Simulation summary

| crystal | symmetry | system | method | theoretical band gap [eV] | experiment |
|---|---|---|---|---|---|
| Cd4LaY | F-43m | lattice fixed to that of Mg4LaY | WC | 0.0 | - |
| SrTiPt | P4/nmm | lattice fixed to that of SrHfPt | LDA | 0.0 | - |
| CaHfSiO5 | C2/c | - | DD-RSH-CAM | 8.6 | - |
| YTlGeI6 | P312 | - | SOGGA11-X | 5.0 | - |
| SrCuSn3 | I4mm | lattice fixed to that of SrCuGe3 | HSE06 | 0.0 | - |
| PdO2F | C2221 | on the lattice of NiO2F | r2SCAN | 0.0 | - |
| SnGe2STe2 | Cm | - | sX-LDA | 0.4 | - |
| MoH | P63/mmc | - | PBEsol+DMFT | 0.0 | - |
| Ca2HfZrSb4 | P2/m | - | HISS | 0.0 | - |
| CsLuSeTe | R3m | - | DD-PBE0 | 2.3 | - |
| BaSiF6 | Fm-3m | (001)-plane biaxial strain: +1.5% | HISS | 10.0 | - |
| ScZr2MgN | P4/mmm | (001)-plane biaxial strain: +1.6% | HISS | 0.0 | - |
| orthorhombic BeSiN2 | - | (001)-plane biaxial strain: -0.8% | GW (G0W0@r2SCAN) | 6.9 | - |
| ScIrGa2 | Cmcm | +1.5% uniaxial strain along [010] | HSE06 | 0.0 | - |
| DyAg3Ga2 | P6/mmm | lattice fixed to that of DyCu3Ga2 | HSE06 | 0.0 | - |
| HfTiNbN3 | I4mm | external pressure of 1.5 GPa | HSE06 | 0.0 | - |
| Nb3C | Cmcm | - | HSE06 | 0.0 | - |
| WC-type RuB | - | (10-10)-plane biaxial strain: +2% | HSE06 | 0.0 | - |
| FeCo2Ga3 | P4/mmm | - | AM05 | 0.0 | - |
| Rh4Bi4Se3S | R3 | - | evGW0@PBEsol | 0.7 | - |
| Cs2LaBiS4 | P2/m | - | r2SCAN0 | 3.4 | - |
| ferroelectric LiTaO3 | - | (0001)-plane biaxial strain: +1.5% | DD-r2SCANH | 5.9 | unstrained LiTaO3 (R3c): band gap = 4.8 eV |
| PtZn3 | I4/mmm | - | N12 | 0.0 | - |
| Sr2In2Si2PN5 | P1 | - | HLE17 | 1.9 | - |